orthorhombic Y3SnTe2 [Immm], Te-site I, x_I = 5.56% by DFT (r2SCAN) → density of electronic states g(E) within roughly 0.4 eV on either side of the Fermi level 0.368 states/eV per atom
orthorhombic Nb8AsP7 [Cmm2] by DFT (PBEsol) → density of electronic states g(E) within roughly 0.4 eV on either side of the Fermi level 0.265 states/eV per atom
L12 Fe3Ge, Fe-site Be, 1-in-24 replacement by r²SCAN+rVV10 → density of electronic states g(E) within roughly 0.4 eV on either side of the Fermi level 0.497 states/eV per atom, spin polarization near the Fermi level -11.50 %, largest local magnetic moment (spin contribution) 2.811 Bohr magnetons
tetragonal Pt12AuSb3 [P4/mmm] by DFT (PBEsol) → density of electronic states g(E) within roughly 0.4 eV on either side of the Fermi level 0.575 states/eV per atom
A15 V3Au, vanadium-site Zr, 1-in-24 replacement by DFT (r2SCAN) (remark: doubtful) → density of electronic states g(E) within roughly 0.4 eV on either side of the Fermi level 1.060 states/eV per atom, spin polarization near the Fermi level 9.36 %, net spin magnetization integrated over the cell 5.997 Bohr magnetons, largest local magnetic moment (spin contribution) 1.460 Bohr magnetons
cubic GdAuCu4 [F-43m] by PBEsol+U → density of electronic states g(E) within roughly 0.4 eV on either side of the Fermi level 0.457 states/eV per atom, spin polarization near the Fermi level -3.62 %, largest local magnetic moment (spin contribution) 6.914 Bohr magnetons
Ba2CuGa7 [Cmm2], Sn substituting for Ga (site 1 of 5), 1 in 21 by BEEF-vdW (remark: doubtful) → density of electronic states g(E) within roughly 0.4 eV on either side of the Fermi level 0.347 states/eV per atom
Nb5GaSb2 [C2/c], neutral Nb-on-Sb antisite, 32-atom cell by r²SCAN+SOC → density of electronic states g(E) within roughly 0.4 eV on either side of the Fermi level 0.599 states/eV per atom
monoclinic SnSi4C [Cm], neutral Sn vacancy (next to 4 Si), 36 atoms/cell by optB88-vdW → density of electronic states g(E) within roughly 0.4 eV on either side of the Fermi level 0.225 states/eV per atom
trigonal Ru3RhPt [P3m1], Rh-site Pd (next to 6 Rh and 6 Ru), x_Pd = 16.7% by hybrid DFT (HSE06) → density of electronic states g(E) within roughly 0.4 eV on either side of the Fermi level 0.787 states/eV per atom
cubic Pd3In [Pm-3m], Pd-site Sc, 1-in-24 replacement by WC → density of electronic states g(E) within roughly 0.4 eV on either side of the Fermi level 0.530 states/eV per atom
SrHg3 [P63/mmc], Ba substituting for Sr, 1 in 6 by hybrid DFT (HSE06) → density of electronic states g(E) within roughly 0.4 eV on either side of the Fermi level 0.459 states/eV per atom